Computed values

ferroelectric orthorhombic HfO₂, nearest-neighbor F_O–N_O pair, charge -1, spin 1/2, on the O site with 3 Hf at a mean 2.10 Å and the O site with 4 Hf at a mean 2.18 Å, about C1 symmetry, nucleus: Hf with 6 O at 2.07 to 2.42 Å and 1 F at 2.15 Å, with the most spin | r2SCAN on HSE06 geometries (remark: hardly checked against measurements for such a metal; this charge is never the stable one; the electron may be partly the host's own; the orbital term is left out, and may be large; the isotropic part lacks core polarization) | isotropic hyperfine coupling constant of ¹⁷⁷Hf -12.9 MHz | ¹⁷⁷Hf anisotropic hyperfine parameter b (A∥ = a + 2b) 5.11 MHz